Computed values

Compound	Case	Theory	Remark	Result
the reaction CH2OH* → CH2* + OH* on Pt(111)	-	RPBE//rev-vdW-DF2	not checked against measurements	reaction energy with each species adsorbed separately 0.83 eV
amorphous Al2O3 with 7.2×10¹⁴ OH/cm²	reaction SiH3(nBu) → SiH2(nBu)* + H* (SiH3(nBu) = butylsilane), 1.11 nm² surface unit cell	r2SCAN+rVV10	not checked against measurements; one patch of a glass that a learned potential made; the product is barely a minimum; the slab has a lower form	ΔE, separated reactants → adsorbed products 0.16 eV
splitting of chemisorbed Nb(CH3)2 into adsorbed Nb(CH2)(CH3) and a hydrogen adatom on Si-terminated NbSi2(10-12)	-	RPBE//rev-vdW-DF2	this method puts whole depositions too far uphill; a bond is so stretched that an adsorbate may be little more than its pieces	reaction energy with each species adsorbed separately -0.27 eV
amorphous SiO2 with 4.1 OH per nm²	reaction Mo(cht)(CO)3 → Mo(cht)(CO)2* + CO (Mo(cht)(CO)3 = tricarbonyl(cycloheptatriene)molybdenum) at a full inhibitor layer of acetic acid (bound by AcOH + OH* → C2H3O2* + H2O; 3.4 per nm²), 1.45 nm² cell	HSE06-D3(BJ)//r2SCAN+rVV10	not checked against measurements; a spectator ligand has slipped on or left its metal; one patch of a glass that a learned potential made; the separated products may be too high; the slab has a lower form	net reaction energy with reactants and products at infinite separation 1.73 eV
splitting of chemisorbed CH3C(C)CH3 into adsorbed CH3C(C)CH2 and a hydrogen adatom on Si-terminated Mo5Si3(110)	-	rev-vdW-DF2	not checked against measurements	reaction energy with each species adsorbed separately -0.08 eV
Mo (110), bare	reaction Mo(PhEt)2 → Mo(PhEt)* + PhEt* (Mo(PhEt)2 = bis(ethylbenzene)molybdenum) at a full inhibitor layer of ethanol (bound by EtOH → C2H5O* + ½ H2; 5.9 per nm²), 1.54 nm² surface unit cell	r2SCAN+rVV10	not checked against measurements; the inhibitors move aside, over an unknown barrier	ΔE, separated reactants → adsorbed products -0.09 eV
Cl transfer to the surface (SiH3Cl* → SiH3* + Cl*) on the Si-terminated C54-TiSi2(111) slab with a preadsorbed Si adlayer of 8.8 atoms nm⁻²	1.36 nm² surface supercell	optB88-vdW//rev-vdW-DF2	not checked against measurements	reaction energy with each species adsorbed separately -0.40 eV
amorphous HfO2 with 6.7×10¹⁴ OH/cm²	reaction SiMe2(NMe2)2 → SiMe2(NMe2)* + NMe2* (SiMe2(NMe2)2 = bis(dimethylamino)dimethylsilane), 1.19 nm² surface unit cell	rev-vdW-DF2//r2SCAN+rVV10	not checked against measurements; one patch of a glass that a learned potential made; other bonds change too	reaction energy from the separated reactants to the adsorbed products, with the surface annealed -0.45 eV
methylated silica glass (SiCOH) with three Si atoms for every two methyl groups (simulation cell Si27C18O45H54)	reaction Si-CH3 + NH3 → Si-NH2 + CH4 of one molecule with one Si-CH3 bond, attack at the Si of one SiO3C1 unit, 1.84 Å bond taken as typical, leaving C attached to 3 H and 1 Si at 109°, 111° and 113° to this bond	r2SCAN on r2SCAN+rVV10 geometries	the same calculation in r2SCAN+rVV10 missed its lab check on reaction energies; the glass is a bond-switching model	final-state energy relative to the free reactant molecule and pristine glass (by-product in the gas phase, negative if exoergic) -0.74 eV
the reaction CHCHCCHCHC* + O* → CCHCHCCHC* + OH* on Ru(10-11)	-	optB88-vdW//rev-vdW-DF2	not checked against measurements	reaction energy with each species adsorbed separately 0.09 eV
bare Cu(111)	reaction BuSH → SH* + C4H9* (BuSH = butanethiol), 0.88 nm² cell	optB88-vdW//r2SCAN+rVV10	not checked against measurements	reaction energy from the separated reactants to the adsorbed products, with the surface annealed -0.78 eV
splitting of chemisorbed Ta(CH3)3Cl2 into adsorbed Ta(CH3)3Cl and a chlorine adatom on Si-terminated TaSi2(10-12)	-	rev-vdW-DF2	this method puts whole depositions too far uphill	reaction energy with each species adsorbed separately -0.13 eV
surface reaction CH3C(CH3)OH_ads → CH3C(CH2)OH_ads + H_ads on single-crystal Ni(111)	-	rev-vdW-DF2	not checked against measurements	reaction energy with each species adsorbed separately -0.39 eV
clean 2×1 surface of pseudomorphic Si0.5Ge0.5(001) with the Si in-plane lattice parameter (in-plane strain −2.0%)	reaction C (adatom) + Si (top layer) → C (top layer) + Si (adatom) (an adatom's exchange into the top layer), surface cell area 2.36 nm²	HSE06-D3(BJ)//r2SCAN+rVV10	not checked against measurements; one random arrangement of the alloy	ΔrE -0.38 eV
W (110), bare	reaction SiH2I2 → SiH2I* + I* at a full inhibitor layer of (dimethylamino)trimethylsilane (bound by SiMe3(NMe2) → SiC5H14N* + ½ H2; 2.0 per nm²), 1.48 nm² surface unit cell	optB88-vdW//r2SCAN+rVV10	not checked against measurements; other bonds change too; the inhibitors move aside, over an unknown barrier	ΔE, separated reactants → adsorbed products -3.42 eV
reaction cyclo[CH(SiH2)CHCHCHCH]* → cyclo[CH(SiH)CHCHCHCH]* + H* on Si-terminated TiSi(210) (axes b < c < a)	-	rev-vdW-DF2	not checked against measurements	reaction energy with each species adsorbed separately 0.05 eV